Compound; Space group; Case; Method; Remark; Result
WVO4; Cmmm; N substituting for O (next to 2 V and 1 W), 1 in 16; DFT-PBEsol; not the ground state; "DOS near EF (about ±0.4 eV) 0.507 states/eV per atom; spin polarization P close to the Fermi level 28.69 %; total magnetization of the cell 6.221 μ_B; largest on-site spin moment 1.119 μ_B"
Rb2Bi2Al2O7; P-3m1; -; SevenNet-0 (machine-learned potential); -; average volume per atom 20 Å³ per atom
Li8 S3 Se1; Pm-3m; neutral sulfur-site vacancy, 48-atom supercell, referenced to the pure elements; SevenNet-0 (machine-learned potential); -; energy of formation 3.7 eV
Zr-Co compound ZrCo2; Fd-3m; hafnium atom occupying a zirconium lattice site, Hf doping level: 25%; DFT-PBE; -; DOS near EF (about ±0.4 eV) 1.247 states/eV per atom
As3 Sb1 Se3 Te3; P1; hafnium atom occupying an arsenic lattice site (next to 3 Se and 3 Te), substituted fraction x = 1/9; DFT-r2SCAN; doubtful: it includes the strain energy of another functional's geometry; substitution energy -3.0 eV
hafnium titanium nitride (Hf3TiN4); R-3m; -; DFT-PBE; -; DOS near EF (about ±0.4 eV) 0.334 states/eV per atom
HfSnO4; Cmmm; (100) surface, 10.2 Å film; MS2; -; theoretical VBM–CBM gap 1.4 eV
marcasite-type RuP2; Pnnm; germanium atom occupying a phosphorus lattice site, Ge doping level: 6.25%; DFT-r2SCAN; -; "a 5.151 Å; unit-cell parameter b 5.912 Å; cell parameter along the c axis 2.900 Å; mean dopant-site bond length (CN = 4) 2.435 Å; change in cell volume per atom 1.105 %"
molybdenum germanide (MoGe2); Pnma; (100) slab, thickness t = 6.3 Å; DFT-PBE; -; WF 4.6 eV
Pb2SeS; -; sheet; DFT-r2SCAN; -; valence band maximum below the vacuum level 4.6 eV
CuZr2; I4/mmm; (001) surface, 5.5 Å film; DFT-PBEsol; -; WF 3.8 eV
NaInTe2; I4/mcm; (101) surface, 8.1 Å film; DFT-PBE; -; theoretical minimum direct energy gap 1.190 eV